First-principles data

formula  space group  method  result
CsPb₂PuO₆  No. 146  r2SCAN+U  E_form -1.84 eV atom⁻¹
RbCa(CO3)F  P-6m2  DFT-r2SCAN  calculated min. direct gap 4.97 eV
NdVO₃  No. 2  r2SCAN+U shifted to the HSE06 gap  n(0) 2.21; high-frequency dielectric constant ε_∞ 4.89; n(589 nm) 2.32; double refraction at long wavelengths 0.219; optical anisotropy Δn (589 nm) 0.364; ν_d 9.5
CaY₆Se₈  No. 225  r2SCAN+rVV10  imaginary part of the dielectric constant due to interband transitions at 0.5 eV 1.6; imaginary part of the dielectric constant due to interband transitions at 0.75 eV 0.71; imaginary part of the dielectric constant due to interband transitions at 1 eV 1.7; imaginary part of the dielectric constant due to interband transitions at 1.25 eV 5.0; imaginary part of the dielectric constant due to interband transitions at 1.5 eV 2.0; imaginary part of the dielectric constant due to interband transitions at 2 eV 1.1